Simulation summary

When tetragonal Y$_3$Rh$_2$Au in P4/mmm is calculated with HSE06 hybrid DFT, the formation energy is -0.98 eV/atom. We ran AM05 on NbMoO5 in P4/nmm and found that its formation energy is -2.34 eV/atom. We ran HSE06 hybrid DFT on BaPb2Nb2O8 in R3m and found that its formation energy is -2.35 eV/atom. When YRu in P63/mmc is calculated with RPA@r2SCAN, the formation energy is -0.19 eV/atom. We ran AM05 on rhombohedral Nb$_2$Ru$_3$Sn$_2$ in R3m and found that its formation energy is -0.30 eV/atom. We ran DFT (PBEsol) on rhombohedral Be$_2$Hg$_3$Se$_2$Te$_3$ in R3m and found that its formation energy is -0.16 eV/atom. We ran AM05 on tetragonal KCuBi$_2$O$_2$Se$_2$ in P$\bar{4}$m2 (remark: doubtful: it includes the strain energy of another functional's geometry) and found that its formation energy is -0.57 eV/atom. We ran DFT-LDA on ZrRuCoGa in F-43m and found that its formation energy is -0.53 eV/atom.